Simulation summary

r2SCAN predicts that the (110) face of half-Heusler AsLiZn has a surface energy γ of 0.6 J m-2.
r2SCAN gives the (110) face of Bi2CoTi4 (I4/mcm) a surface energy γ of 0.8 J m-2.
r2SCAN+rVV10 gives the (110) face of C6F6N4O2 (P21/c) a surface energy γ of 0.1 J m-2.
r2SCAN predicts that the (001) face of CuIr2Y2 (Immm) has a surface energy γ of 1.5 J m-2.